DFT results

| compound | space group | case | method | result |
|---|---|---|---|---|
| TiNi₃ | R3̄m, no. 166 | - | r2SCAN | mass density 8.16 g/cm^3; energy above the lowest-energy combination of other phases -96 meV atom⁻¹; E_coh 5.12 eV/atom; D(E_F) 0.24 per eV per atom |
| Rb5Sn2I3 | C2 | - | r2SCAN+rVV10 | volume 48 A^3/atom |
| Na₂Zn₆O₇ | P6̄, no. 174 | - | r2SCAN | formation enthalpy -1.5 eV/atom |
| Tl₂PdCl₄ | P4/mmm, no. 123 | - | HSE06 | calculated lowest direct bandgap 2.84 eV |
| Mn₂Pt₅Zn | P4/mmm, no. 123 | transition: Néel | PBE linear response | θ_CW (linear response) -1107 K |
| K₂Mn₄As₃F | I4̄m2, no. 119 | - | r2SCAN+rVV10 | highest magnetic moment on any atom 3.93 μB; μ_0M_s 0.00 T; energy by which FM order is favored over the best competing order -403 meV per magnetic atom |
| Sr₁₂Ni₂Sn₃ | I4/mmm, no. 139 | - | r2SCAN | magnetic moment 0.0 μB per atom |
| Sc₃Ti(BO₃)₄ | R32, no. 155 | - | PBE | calculated lowest direct bandgap 0.26 eV |